Simulation summary

According to HSE06 hybrid DFT, a Sb atom occupying a Te lattice site (SbTe) in CdTe (cadmium telluride) (remark: not checked against measurements) has a zero-phonon transition energy for electron capture by the q = 0 defect of 1.16 eV, a lattice relaxation energy for electron capture by the 0 charge state of 0.26 eV, an avg. phonon energy (e⁻ capture at q = 0) of 16 meV, a lower bound on the Huang–Rhys factor S for electron capture in charge state 0 of 16.0, a classical electron capture barrier ΔEb (initial charge 0) of 0.79 eV and an emission maximum assuming radiative electron capture by a center of charge 0 of 0.90 eV.
At the r²SCAN+rVV10 with HSE06 band edges level, H on As's site in Al4Sb3As in P-43m (an ordered alloy) shows a zero-phonon energy for hole capture at a centre of charge +1 of 0.73 eV, a relaxation energy E_rel (hole capture, initial charge +1) of 0.56 eV, a ⟨ħω⟩ (h⁺ capture, initial q = +1) of 44 meV and a crossing-point barrier for nonradiative multiphonon hole capture by the center in charge state +1 of 0.01 eV.